Q: What does r2SCAN-D4//ωB97X-D3(BJ) give for the gas-phase dipolar dissociation e⁻ + Rh(CO)2(NO) → Rh(CO)2⁻ + NO⁺ + e⁻ (remark: not checked against measurements)?
A: The thermochemical threshold energy at 0 K is 9.69 eV.

Q: What does CCSD(T)//ωB97X-D3(BJ) give for the insertion SiH2I2(g) + SiCl2(g) → SiHCl2SiHI2(g) (remark: the same calculation in ωB97M-V missed its lab check on activation energies; its basis overbinds saddles with such heavy atoms, so the barrier is probably too low)?
A: The activation enthalpy at 298 K (from separated reactants, singlet path) is 63.4 kJ/mol.

Task: estimate the RPBE//r2SCAN+rVV10 result for the etch step (*O)SiF3 + MeOH(g) → *OH + SiF3(OCH3)(g) (MeOH breaking the last Si-O back bond; once the site has reacted with 2 HF) on noncrystalline SiO2 surface with 4.1 OH per 100 Å² (initial d(Si-F) = 1.56, 1.57, 1.57 Å and d(Si-O) = 1.60 Å at the reacting Si, 1.60 Å bond broken, cell area 1.45 nm²) (remark: r2SCAN+rVV10 missed its lab check on barriers; one patch of a glass that a learned potential made; one site of one small amorphous model; the surface is metastable, as it has a lower form).
Answer: activation barrier (from the adsorbed state) 1.08 eV, transition-state energy (relative to the separated reactants) 1.07 eV and reverse barrier (from the adsorbed products) 1.15 eV

Q: What does DFT (r2SCAN) give for nitrogen incorporated in place of oxygen in an amorphous Ga-Zn-O network (Ga-to-Zn ratio of 1 to 2) (charge +1, as N bonded to an O, with O bonded to Zn at 1.94 Å, Zn at 2.03 Å, Zn at 2.23 Å, and N bonded to Zn at 1.96 Å, Zn at 2.00 Å, Zn at 2.00 Å) (remark: a learned potential made the glass; the holes would rather be in the valence band)?
A: The O-N bond length is 1.573 Å, the highest harmonic wavenumber of the defect's atoms, with the host held is 696 cm-1, the Bader charge of that O is -0.92 e and the Bader charge of that N is -0.90 e.